Simulation summary

μ-Nb$_{7}$Co$_{6}$ by GGA-PBE → near-Fermi-level density of states (DOS, window half-width ≈ 0.4 eV) 1.119 states/eV per atom
K3TaO8 (I-42m), -1.5% biaxial strain in the (001) plane by WC → electron effective mass m* 1.54 m₀